Q: What does ωB97M-V//r²SCAN+rVV10 give for CF2 adsorbed on amorphous HfO2 with 6.7 OH per nm² (coverage 0.84 per nm², reacted: CHF2 (with H from the surface, on Hf and O)) (remark: not checked against measurements; one small patch, and a learned potential made the glass; other products may be lower)?
A: The reaction energy for chemisorption from the gas, with reaction at the surface (negative = exothermic) is -2.84 eV.

Task: estimate the RPBE result for Cl2 adsorbed on Ir(111), with a quarter layer of O in fcc hollows (2×2) (coverage 0.98 per nm², reacted: split into 2 × Cl (on Ir), 1 Cl-Cl bond opened) (remark: not checked against measurements; other products may be lower).
Answer: reaction energy for chemisorption from the gas, with reaction at the surface (negative = exothermic) -2.03 eV

Q: What does r²SCAN+rVV10 give for Mo(110) with adsorbed F<sub>2</sub> and no other surface species or termination layer (coverage 0.89 per nm², reacted: split into 2 × F (on Mo), 1 F-F bond opened) (remark: this method missed its lab check)?
A: The reaction energy for chemisorption from the gas, with reaction at the surface (negative = exothermic) is -8.60 eV.

Q: What does r²SCAN+rVV10 give for Si(100)-(2×1) with one OH and one H on each dimer (OH all on the same side of the row) and adsorbed SO<sub>2</sub> (coverage 0.85 per nm², reacted: 2 of its O on 1 Si, inserted into a surface bond, and in the surface 1 Si-Si bond opened) (remark: not checked against measurements; other products may be lower)?
A: The reaction energy for chemisorption from the gas, with reaction at the surface (negative = exothermic) is -1.76 eV.

Task: estimate the rev-vdW-DF2//r²SCAN+rVV10 result for Cl<sub>2</sub> on H-terminated Si<sub>0.5</sub>Ge<sub>0.5</sub>(100)-(2×1), with one H per dimer atom (coverage 0.82 per nm², reacted: split into Cl (on Ge) and Cl (on Si), 1 Cl-Cl bond opened) (remark: not checked against measurements; one random arrangement of the alloy; other products may be lower).
Answer: reaction energy for chemisorption from the gas, with reaction at the surface (negative = exothermic) -3.20 eV

Q: What does rev-vdW-DF2 give for HfCl<sub>4</sub> adsorbed on TiN(111) with F occupying all sites of the next N layer (coverage 1.08 per nm², reacted: split into HfFCl3 (with F from the surface, unbound) and Cl (on Ti), 1 Hf-Cl bond opened) (remark: not checked against measurements; an idealized termination; other products may be lower)?
A: The reaction energy for chemisorption from the gas, with reaction at the surface (negative = exothermic) is -0.60 eV.

Q: What does ωB97M-V//r²SCAN+rVV10 give for AlMe2Cl adsorbed on amorphous SiO2 with 4.1 F per nm² (coverage 0.69 per nm², reacted: split into AlCH3Cl (on O) and CH3 (on Si), 1 Al-C bond opened) (remark: not checked against measurements; one small patch, and a learned potential made the glass; counts from the monomer, though the vapour can be largely dimers; the surface is metastable, as it has a lower form; other products may be lower)?
A: The reaction energy for chemisorption from the gas, with reaction at the surface (negative = exothermic) is -2.08 eV.

Task: estimate the ωB97M-V//r²SCAN+rVV10 result for HCl adsorbed on fluorinated wurtzite ZnO(0001), with 5.6 bridging F per nm² (coverage 0.92 per nm², reacted: split into Cl (on Zn) and H (on O), 1 Cl-H bond opened) (remark: not checked against measurements; the slab has an unscreened polarization field).
Answer: reaction energy for chemisorption from the gas, with reaction at the surface (negative = exothermic) -1.44 eV

Q: What does r²SCAN+rVV10 give for Cr(CO)6 adsorbed on bare W(110) (coverage 0.88 per nm², reacted: split into CrC5O5 (on W) and CO (on W), 1 Cr-C bond opened) (remark: this method missed its lab check; other products may be lower)?
A: The reaction energy for chemisorption from the gas, with reaction at the surface (negative = exothermic) is -5.76 eV.

Q: What does RPBE-D3//r²SCAN+rVV10 give for SiH<sub>2</sub>Cl<sub>2</sub> over fluorinated rutile TiO<sub>2</sub>(110) bearing F at 5.2 nm⁻² in terminal and 5.2 nm⁻² in bridging sites (coverage 0.87 per nm², reacted: split into SiHF2Cl (with F2 from the surface, unbound) and HCl (unbound), 1 Si-H and 1 Si-Cl bonds opened and 1 Cl-H bond formed) (remark: not checked against measurements; electrons probably enter the slab's conduction band, so it's sensitive to the cell and method; depends on the slab's thickness; the surface is metastable, as it has a lower form; other products may be lower)?
A: The reaction energy for chemisorption from the gas, with reaction at the surface (negative = exothermic) is -1.87 eV.

Q: What does ωB97M-V//r²SCAN+rVV10 give for HBr adsorption on clean Ia-3 Y<sub>2</sub>O<sub>3</sub>(111) (coverage 0.52 per nm², reacted: split into Br (on Y) and H (on O), 1 Br-H bond opened) (remark: not checked against measurements; other products may be lower)?
A: The reaction energy for chemisorption from the gas, with reaction at the surface (negative = exothermic) is -3.82 eV.

Task: estimate the r²SCAN+rVV10 result for HCl adsorbed on a clean amorphous Al<sub>2</sub>O<sub>3</sub> surface (coverage 0.90 per nm², reacted: split into Cl (on Al) and H (on O), 1 Cl-H bond opened) (remark: not checked against measurements; one small patch, and a learned potential made the glass; other products may be lower).
Answer: reaction energy for chemisorption from the gas, with reaction at the surface (negative = exothermic) -2.39 eV

Q: What does ωB97M-V//r²SCAN+rVV10 give for HBr adsorbed on β-Si3N4(0001) with 6.0 NH2 and 6.0 NH per nm² (coverage 0.67 per nm², reacted: split into Br (unbound) and H (on N), 1 Br-H bond opened) (remark: not checked against measurements; other products may be lower)?
A: The reaction energy for chemisorption from the gas, with reaction at the surface (negative = exothermic) is -1.09 eV.

Task: estimate the RPBE-D3//r²SCAN+rVV10 result for O<sub>2</sub> on Ge(100)-(2×1) with each dimer atom capped by a single H (coverage 0.78 per nm², reacted: 2 of its O on 1 Ge, inserted into a surface bond, and in the surface 1 Ge-Ge bond opened) (remark: not checked against measurements; other products may be lower).
Answer: reaction energy for chemisorption from the gas, with reaction at the surface (negative = exothermic) -1.05 eV

Q: What does ωB97M-V//r²SCAN+rVV10 give for trisilylamine adsorbed on fluorinated β-Ga2O3(010), with 2.9 terminal F and 8.7 bridging F per nm² (coverage 0.73 per nm², reacted: split into Si3NH8F (with F from the surface, on Ga) and H (on Ga), 1 Si-H bond opened) (remark: not checked against measurements; the surface is metastable, as it has a lower form; other products may be lower)?
A: The reaction energy for chemisorption from the gas, with reaction at the surface (negative = exothermic) is -1.92 eV.

Task: estimate the HSE06-D3//r²SCAN+rVV10 result for HCl adsorbed on GaAs(110), with one OH on each top Ga and one H on each top As (coverage 0.74 per nm², reacted: split into Cl (on Ga) and OH2 (with OH from the surface, unbound), 1 Cl-H bond opened) (remark: not checked against measurements; the surface is metastable, as it has a lower form).
Answer: reaction energy for chemisorption from the gas, with reaction at the surface (negative = exothermic) -1.42 eV

Task: estimate the HSE06-D3//r²SCAN+rVV10 result for SiH3(NMe2) adsorbed on bare amorphous InGaZnO4 (coverage 0.86 per nm², reacted: split into SiC2H8N (on O and Zn) and H (on Ga), 1 Si-H bond opened) (remark: not checked against measurements; one small patch, and a learned potential made the glass; other products may be lower).
Answer: reaction energy for chemisorption from the gas, with reaction at the surface (negative = exothermic) -3.18 eV

Task: estimate the RPBE result for adsorption of H<sub>2</sub> on Ta-terminated θ-TaN(0001) (bare) (coverage 1.12 per nm², reacted: split into 2 × H (on Ta), 1 H-H bond opened) (remark: the same calculation in r2SCAN+rVV10 missed its lab check; the surface is metastable, as it has a lower form).
Answer: reaction energy for chemisorption from the gas, with reaction at the surface (negative = exothermic) -2.36 eV

Task: estimate the RPBE result for NO adsorbed on bare Ta(110) (coverage 0.81 per nm², reacted: split into N (on Ta) and O (on Ta), 1 N-O bond opened) (remark: the same calculation in r2SCAN+rVV10 missed its lab check; other products may be lower).
Answer: reaction energy for chemisorption from the gas, with reaction at the surface (negative = exothermic) -8.36 eV

Q: What does ωB97M-V//r²SCAN+rVV10 give for SiCl4 adsorbed on hydroxylated bixbyite In2O3(111), with 3.4 bridging OH per nm² (coverage 0.56 per nm², reacted: split into SiCl3 (on O) and Cl (on In), 1 Si-Cl bond opened) (remark: not checked against measurements; other products may be lower)?
A: The reaction energy for chemisorption from the gas, with reaction at the surface (negative = exothermic) is -2.98 eV.

Q: What does vdW-DF2 give for MgCp2 adsorbed on bare Co(0001) (coverage 1.19 per nm², reacted: split into MgC5H5 (on Co) and C5H5 (on Co), 5 Mg-C bonds opened) (remark: the same calculation in r2SCAN+rVV10 missed its lab check; other products may be lower)?
A: The reaction energy for chemisorption from the gas, with reaction at the surface (negative = exothermic) is -1.18 eV.

Q: What does ωB97M-V//r²SCAN+rVV10 give for benzotriazole adsorbed on hydroxylated monoclinic ZrO2(-111), with 4.5 bridging OH per nm² (coverage 0.75 per nm², reacted: split into C6H4N3 (on Zr) and H (on O), 1 N-H bond opened) (remark: not checked against measurements; other products may be lower)?
A: The reaction energy for chemisorption from the gas, with reaction at the surface (negative = exothermic) is -2.13 eV.